HSE06 hybrid DFT predicts that La4Bi3Te [Pmmm] (remark: doubtful: it includes the strain energy of another functional's geometry) has an energy relative to the I4/mmm order of 2.523 meV/atom.